When cadmium hafnate (R3c) is calculated with DFT-PBEsol, the orientationally averaged electronic relative permittivity ε$_r$,∞ is 4.999, the isotropically averaged refractive index n(λ → ∞) is 2.236 and the birefringence Δn (n$_e$ − n$_o$) is -0.061.
When Ga$_2$AlPAs$_2$ (I$\bar{4}$m2) is calculated with DFT-PBEsol (remark: doubtful), the orientationally averaged electronic relative permittivity ε$_r$,∞ is 11.37 and the isotropically averaged refractive index n(λ → ∞) is 3.372.
We ran DFT-PBEsol on Y$_2$GeSiO$_7$ (Cm) and found that its orientationally averaged electronic relative permittivity ε$_r$,∞ is 3.389 and its isotropically averaged refractive index n(λ → ∞) is 1.841.
We ran DFT-PBEsol on Mg3ZnSe3S (Amm2) and found that its orientationally averaged electronic relative permittivity ε$_r$,∞ is 7.325.
We ran DFT-PBEsol on zinc-blende ZnSe (F-43m) (remark: doubtful) and found that its orientationally averaged electronic relative permittivity ε$_r$,∞ is 7.513 and its isotropically averaged refractive index n(λ → ∞) is 2.741. As measured, it has an electronic permittivity of 5.7 and a refractive index of 2.4 (infrared).
When Zr3Si3N8 (R3) is calculated with DFT-PBEsol, the orientationally averaged electronic relative permittivity ε$_r$,∞ is 7.198, the isotropically averaged refractive index n(λ → ∞) is 2.683 and the birefringence Δn (n$_e$ − n$_o$) is -0.052.
We ran r2SCAN+D3(BJ)-ATM on Sc$_2$GaAl$_3$N$_6$ (C2/m) and found that its orientationally averaged electronic relative permittivity ε$_r$,∞ is 6.828.
We ran DFT-PBE on Al$_4$PSb$_2$As (Cm) (remark: doubtful) and found that its orientationally averaged electronic relative permittivity ε$_r$,∞ is 10.76 and its isotropically averaged refractive index n(λ → ∞) is 3.280.